First-principles data

post-perovskite calcium iridate, -1% biaxial strain in the (001) plane by PBE → near-EF spin polarization -23.65 %, maximum atom-resolved spin moment 0.351 μB, strain energy per atom 2.607 meV atom⁻¹, ⟨σ∥⟩ (tension positive) -3.429 GPa
MgCoGeO4 (Imma, No. 74) by PBEsol → lowest zone-center optical phonon frequency (negative if imaginary) 142.4 cm-1
Cd7SeSTe5 (Cm, No. 8) by WC → effective mass of electrons 0.06 m₀
WMoTe4, sheet, +1.6% biaxial strain in its plane by PBE → mean NN distance 2.743 Å, height difference Δz between the highest and lowest atoms 3.576 Å, shortest Mo–neighbor distance in the first coordination shell 2.742 Å, distance from molybdenum to the furthest atom in its first coordination sphere 2.744 Å
CdI2-type magnesium iodide (P-3m1, No. 164), +2.4% biaxial strain in the (0001) plane, other dimensions held by PBE+D3(BJ) → harmonic average of the effective mass of holes over crystal directions 0.645 m₀, strain energy per atom 6.972 meV atom⁻¹, ⟨σ∥⟩ (tension positive) 1.347 GPa
ordered Mo0.5W0.5S2 (P-6m2, No. 187) by r2SCAN (remark: doubtful: it includes the strain energy of another functional's geometry) → heat of formation -1.0 eV/atom
MnFe (P4/mmm), -4.5% biaxial strain in the (100) plane by PBE (remark: doubtful) → electronic DOS in a window of about ±0.2 eV centered on the Fermi energy 1.512 states/eV per atom, avg. Fermi velocity vF 3.268 10⁵ m/s, strain energy per atom 90.66 meV atom⁻¹, ⟨σ∥⟩ (tension positive) -32.57 GPa
In3AsSb2 (I-4m2), +0.75% biaxial strain in the (001) plane by PET-MAD-S 1.6 (machine-learned potential) → lowest zone-center optical phonon frequency (negative if imaginary) 43.52 cm-1